Simulation summary

We ran HSE06 on a Cd-on-Ti substitution (Cd_Ti) in L12 titanium trialuminide (11.1% Cd) and found that its near-Fermi-level density of states (DOS, window half-width ≈ 0.4 eV) is 0.371 states/eV per atom.
When Ca6Zn5Ga (space group Cmmm, No. 65) is calculated with r²SCAN, the a-axis lattice constant is 5.147 Å, the cell length b is 15.47 Å and the cell length c is 7.342 Å.
When Ti3MoZn2 (space group Cmmm, No. 65) is calculated with N12, the formation enthalpy is -0.18 eV/atom.
We ran r²SCAN on a neutral missing Pt atom (v_Pt) (site 6 of 7) in Pt11In5 (space group P2/m, No. 10) (32-atom cell) and found that its mean outward NN displacement Δr around the defect is -0.056 Å and its maximum host-atom displacement is 0.354 Å.
When the (11-20) facet of Pt2Te (space group P6_3/mmc, No. 194) (7.8 Å film) is calculated with r²SCAN, the near-Fermi-level density of states (DOS, window half-width ≈ 0.2 eV) is 0.502 states/eV per atom.
When neutral interstitial O (O_i) in PbZrO3 (lead zirconate) (space group Imma, No. 74) (30-atom cell, from the pure elements) is calculated with optB86b-vdW (remark: doubtful: it includes the strain energy of another functional's geometry), the energy of formation is 2.50 eV.
When the (100) surface of Ta3WMo2 (space group Cmmm) (9.2 Å film) is calculated with PET-OMAD-S (machine-learned potential), the γ_surf is 2.82 J/m2.
When a Na-on-Rb substitution (Na_Rb) in RbKS (space group Pnma, No. 62) (1 in 8) is calculated with LDA, the computed largest energy gap near the Fermi level is 1.994 eV and the computed HOMO-LUMO gap is 1.994 eV.
We ran HSE06 on the (11-20) facet of SrTiF6 (strontium hexafluorotitanate) (space group R-3m, No. 166) (10.7 Å film) and found that its IP is 10.93 eV.
We ran HSE06 on a neutral N vacancy in Zr3PtN (space group Cmcm) (30-atom cell, from the pure elements) (remark: doubtful: it includes the strain energy of another functional's geometry) and found that its energy of formation is 4.14 eV.
We ran r²SCAN on CuGeO3 (copper germanate) (space group P2_1/c, No. 14) and found that its maximum local spin moment is 0.698 μB.
When the (1 0 0) facet of RhAg8 (space group I4/mmm, No. 139) (8.5 Å film) is calculated with HSE06 (remark: doubtful: it includes the strain energy of another functional's geometry), the γ_surf is 0.94 J/m2.
We ran HSE06 on an As-on-N substitution (As_N) (next to 3 Be and 1 P) in Be2PN3 (space group Cmc2_1, No. 36) (1 in 18) and found that its a-axis lattice constant is 8.596 Å, its cell length b is 4.957 Å, its cell length c is 4.625 Å, its mean dopant–neighbour distance over the 4 closest atoms is 2.035 Å and its ΔV/V (per-atom volumes) is 6.007 %.
We ran r2SCAN+D3(BJ)-ATM on a Mo-on-Al substitution (Mo_Al) in D0c Pt3Al (1 in 8) and found that its ΔE_sub is 1.86 eV.
When undoped BN (hexagonal, P63/mmc) is measured, the band gap is 6.4 eV (approximate). When a Ga-on-B substitution (Ga_B) in h-boron nitride (12.5% Ga) is calculated with HSE06, the computed largest energy gap near the Fermi level is 3.598 eV and the computed HOMO-LUMO gap is 3.598 eV.
When the (1 1 0) facet of MgTiCuIn (space group P4mm, No. 99) (6.4 Å film) is calculated with BEEF-vdW, the near-Fermi-level density of states (DOS, window half-width ≈ 0.2 eV) is 0.981 states/eV per atom.
When the (10-10) facet of TiIrP (space group P-62m, No. 189) (16.1 Å film) is calculated with PBEsol, the computed energy gap is 0.00 eV.
We ran GW (G0W0 from r2SCAN) on KSnH (space group P21/m) and found that its computed lowest direct bandgap is 1.237 eV.
When HfSc5Ru8In2 (space group P2/m, No. 10) is calculated with HSE06, the volume per atom is 16.3 A^3/atom.
When ordered LaP0.2Sb0.8 (space group I4/mmm, No. 139) is calculated with r2SCAN+D4, the near-Fermi-level density of states (DOS, window half-width ≈ 0.2 eV) is 0.071 states/eV per atom.
We ran r²SCAN on a neutral missing Au atom (v_Au) in Ta3Au2 (space group I4/mmm, No. 139) (25-atom cell) and found that its mean outward NN displacement Δr around the defect is -0.052 Å and its maximum host-atom displacement is 0.102 Å.
When ordered Na0.5Li0.5HSe (space group Pnn2, No. 34) is calculated with LDA (remark: doubtful: it includes the strain energy of another functional's geometry), the excess enthalpy over a mechanical mixture of Ama2 LiHSe and Ama2 NaHSe is 39.05 meV per atom.
When MoN (molybdenum mononitride) (space group P6_3/mmc, No. 194) is calculated with WC, the near-Fermi-level density of states (DOS, window half-width ≈ 0.4 eV) is 0.452 states/eV per atom.
When As substituting for Se in MnNi3Se4 (space group P-43m) (1 in 16) is calculated with r²SCAN, the ΔE_sub is 0.63 eV.